[r2SCAN+U] NaLa3Fe2O9 (P3c1): formation enthalpy = -2.67 eV atom⁻¹
[HSE06] orthorhombic Al3 Cl3 S2 Se1 (Pmn2_1): calculated band gap E_g = 4.70 eV
[r2SCAN+rVV10] rhombohedral Ca4 Cl2 N1 P1 (R-3m): volume = 21.7 A^3/atom
[r2SCAN+rVV10] trigonal Te3 Ti2 (P-3m1): ρ_calc = 5.93 g/cm3, energy relative to competing phases = 140 meV/atom, cohesive energy = 4.20 eV atom⁻¹, Fermi-level density of states = 0.74 per eV per atom
[self-consistent phonons (a learned potential corrected by r2SCAN+rVV10, on DFT's structure as the potential relaxed it when warm)] tetragonal Ag1 Cl2 Cs1 (P4/mbm), temperature: 300: static ω_min in the supercell (SCPH, r2SCAN-corrected ML potential, T = 300 K) = -2 cm-1, static-limit frequency of the lowest-lying mode that doubles the unit cell, from SCPH at 300 K with a machine-learned potential corrected to the r2SCAN level = -2 cm-1, static frequency of the lowest Γ-point optical phonon at 300 K from SCPH with an r2SCAN-corrected potential = 37 cm-1, lowest optical ω_static(Γ), if polar (SCPH, 300 K, r2SCAN-corrected MLP) = 37 cm-1, anharmonicity measure σ at 300 K from SCPH with an r2SCAN-corrected potential = 0.37, SCPH lattice vibrational free energy at 300 K (r2SCAN-corrected machine-learned force field) = -72.9 meV/atom
[r²SCAN] Lu2NbO5(OH) (P1): formation enthalpy = -3.15 eV atom⁻¹
[r²SCAN] tetragonal Cl1 F4 La1 Rb2 (P4/mmm): magnetic moment = 0.00 μB/atom
[r2SCAN+U] La2MnPdO6 (P21/c): calculated minimum direct energy gap = 0.80 eV
[r2SCAN+rVV10] Ra4Ba4PbGe3 (Pm): ρ_calc = 6.28 g/cm3, energy relative to competing phases = -6 meV/atom, cohesive energy = 3.19 eV atom⁻¹
[PBE] MnNi4Al (Cmcm): formation enthalpy = -0.31 eV atom⁻¹
[PBE] tetragonal Cu1 K1 Te2 Zn1 (I-4m2): calculated band gap E_g = 0.82 eV
[r²SCAN] cubic B3 Li1 N6 Sr4 (Im-3m): ρ_calc = 3.81 g/cm3, energy relative to competing phases = -39 meV/atom, cohesive energy = 5.28 eV atom⁻¹ [expt.: density 3.797 g/cm³ (cubic, X-ray density)]
[r²SCAN] orthorhombic Be2 N3 P1 (Cmc2_1): volume = 7.8 A^3/atom
[r2SCAN+rVV10] K2PtCl6-type Rb2TiCl6: incompressibility = 19 GPa
[PBE+U] tetragonal Fe1 Mg1 O2 (I4_1/amd): magnetic moment = 0.00 μB/atom
[r²SCAN] cubic Fe1 Mn1 (Pm-3m): largest atomic magnetic moment = 3.26 Bohr magnetons, magnetisation μ_0M = 0.00 T, absolute spin polarisation at the Fermi level = 0.0 %, lowest energy among non-FM spin configurations, referenced to FM = -123 meV per magnetic atom